Calculated properties

Cs2Mg2SnTe4 in C2/m, monoclinic | MS0 | volume: 38.8 Å3/atom
IrSF in P3m1 | SevenNet-l3i5+D3(BJ) (machine-learned potential) | volume: 16.1 Å3/atom
WNi3Ga2 in P4/mmm, tetragonal | GGA-PBEsol | density of states N(E) averaged over approximately EF ± 0.2 eV: 0.623 states/eV per atom | GH: 73.84 GPa | Hill-averaged Young's modulus: 198.1 GPa | second-order elastic constant C11: 297.2 GPa | second-order elastic constant C12: 156.8 GPa | second-order elastic constant C13: 187.2 GPa
Co4Al3Si in P4/mmm, tetragonal | r²SCAN | density of states N(E) averaged over approximately EF ± 0.2 eV: 0.306 states/eV per atom | DOS spin polarization near EF: 56.66 % | maximum site-projected spin moment: 0.724 μ_B
InS (indium monosulfide) in Pnnm, orthorhombic, (100) biaxial strain, ε = -3.6% | HSE (remark: doubtful: the result may owe much to the strain of another method's geometry) | computed energy band gap: 2.78 eV; vs experimental value: unstrained InS (orthorhombic, Pnnm): band gap = 1.9 eV
SrGaScS4 in P4/nbm | MACE-MPA-0 (machine-learned potential) | E_f: -1.42 eV/atom
Hf2ZrInC in P4/mmm, tetragonal | r²SCAN | E_f: -0.60 eV/atom
GdAu2Si2 in I4/mmm, tetragonal | r²SCAN | magnetic moment: 1.41 μ_B/atom
BaMgPt2Si in I-4m2 | GGA-PBEsol | E_f: -0.74 eV/atom
LuScN2 in R3m | PET-MAD-S 1.6 (machine-learned potential) (remark: without LO-TO splitting) | highest-frequency Γ mode without LO–TO splitting: 632 cm⁻¹
Sr2Al3Zn in R-3m, rhombohedral | MACE-MPA-0 (machine-learned potential) (remark: without LO-TO splitting) | highest-frequency Γ mode without LO–TO splitting: 221 cm⁻¹
LiTa3O8 in Cm | r²SCAN+D3(BJ)-ATM | electron band mass: 2.36 m_0
CdHgZn2Se4 in P3m1, at 2 GPa | AM05 | computed Eg (direct): 0.233 eV
CaMg2BiAs in P3m1, trigonal | GGA-PBEsol | E_f: -0.72 eV/atom
MgHf2C in R-3m, rhombohedral | optB88-vdW | E_f: -0.55 eV/atom
TiW2O8 in P-3m1, on the lattice of HfW2O8 | HISS | computed energy band gap: 4.58 eV
In2SeS in R3m | HSE | E_f: -0.51 eV/atom
Sr2CdCu in R3m | MACE-MPA-0 (machine-learned potential) | volume: 36.5 Å3/atom
Cs2PoI6 in I4/m | GGA-PBEsol (remark: without LO-TO splitting) | highest-frequency Γ mode without LO–TO splitting: 140 cm⁻¹
W3NbC4 in P-6m2 | r²SCAN | mass density: 13.46 g/cm³ | average nearest-neighbor distance: 2.197 Å | cell parameter a: 2.942 Å | c: 11.39 Å | ⟨dNN⟩ (Nb site, 6-fold coordination): 2.272 Å
CdBiO2Cl in P21/m, monoclinic | r²SCAN+D4 (remark: without LO-TO splitting) | highest-frequency Γ mode without LO–TO splitting: 570 cm⁻¹
KIF6 in R-3 | GGA-PBEsol (remark: without LO-TO splitting) | highest-frequency Γ mode without LO–TO splitting: 559 cm⁻¹
InGaPAs in R3m, rhombohedral, (0001) biaxial strain, ε = -4.5% | CHGNet 0.3.0 (machine-learned potential) | lowest optical phonon frequency at Γ (imaginary shown as negative): 15.01 cm⁻¹
BaSbAsO6 in P312, trigonal | SevenNet-l3i5+D3(BJ) (machine-learned potential) | volume: 14.9 Å3/atom